DFT results

Within DD-PBE0 on HSE06 geometries, interstitial H neighboring a native O interstitial in α-quartz SiO2 (P3221) (charge 0, spin 1/2, about C1 symmetry, nucleus: Si with 5 O at 1.63 to 1.95 Å, 1.95 Å from the atom with the most spin) is found to have an integrated spin magnetization in the atom's Voronoi volume of -0.012 electrons. Within DD-PBE0 on HSE06 geometries, N substituting for O neighboring interstitial F in monoclinic HfO2 (P21/c) (charge -1, spin 1/2, on the O site with 3 Hf at a mean 2.08 Å, about C1 symmetry, nucleus: Hf with 6 O at 2.04 to 2.27 Å and 1 N at 2.15 Å, 2.15 Å from the atom with the most spin) (remark: this charge is never the stable one) is found to have an integrated spin magnetization in the atom's Voronoi volume of -0.006 electrons. Within HSE06, a substitutional Cu atom in diamond cubic Si (Fd-3m) (charge -2, spin 1/2, about Cs symmetry, nucleus: Cu with 4 Si at 2.27 to 2.31 Å, part of the defect, 2.31 Å from the atom with the most spin) is found to have an integrated spin magnetization in the atom's Voronoi volume of 0.216 electrons, a s-orbital spin population in the atom's PAW sphere of -0.001 electrons, a spin-up minus spin-down p occupation in the atom's PAW sphere of 0.035 electrons and a d-orbital spin population in the atom's PAW sphere of 0.085 electrons. B on Si's site next to P on Si's site in β-Si3N4 (P63/m) (charge -1, spin 1/2, about C1 symmetry, nucleus: P with 4 N at 1.67 to 1.79 Å, part of the defect and with the most spin) was studied in HSE06 (remark: this charge is never the stable one), where its integrated spin magnetization in the atom's Voronoi volume equals 0.360 electrons, its s-orbital spin population in the atom's PAW sphere equals 0.036 electrons, its spin-up minus spin-down p occupation in the atom's PAW sphere equals 0.135 electrons and its d-orbital spin population in the atom's PAW sphere equals 0.072 electrons. Within r²SCAN on HSE06 geometries, Cl on C's site next to interstitial H in 4H-SiC (P63mc) (4H polytype, charge -1, spin 1/2, on the hexagonal site of C, about C1 symmetry, nucleus: Si with 3 C at 1.83 to 1.84 Å, 1 Cl at 2.47 Å and 2 Si at 2.64 Å, with the most spin) is found to have an integrated spin magnetization in the atom's Voronoi volume of 0.306 electrons. Antisite Si on the Hf sublattice in hafnon (HfSiO4) (charge +1, spin 1/2, about C1 symmetry, nucleus: Si with 5 O at 1.74 to 1.87 Å and 1 Si at 2.54 Å, part of the defect, 3.05 Å from the atom with the most spin) was studied in DD-PBE0 on HSE06 geometries (remark: a lower, rearranged state exists), where its integrated spin magnetization in the atom's Voronoi volume equals -0.002 electrons. W substituting for In neighboring an In vacancy defect in monoclinic InGaZnO4 (P2/m) (Ga and Zn ordered in rows, charge +2, spin 1, on the In site with 6 O at a mean 2.19 Å and the In site with 6 O at a mean 2.19 Å, about C2 symmetry, nucleus: W with 6 O at 1.80 to 2.07 Å, part of the defect, 5.2 Å from the atom with the most spin) was studied in HSE06, where its integrated spin magnetization in the atom's Voronoi volume equals 0.000 electrons. B substituting for Si neighboring a Si vacancy defect in zinc-blende Si0.5Ge0.5 (an ordered alloy, charge 0, spin 1/2, about Cs symmetry, nucleus: Ge with 3 Si at 2.41 to 2.46 Å, 3.7 Å from the atom with the most spin, mean of 2 alike) was studied in PBEsol on HSE06 geometries, where its integrated spin magnetization in the atom's Voronoi volume equals 0.056 electrons.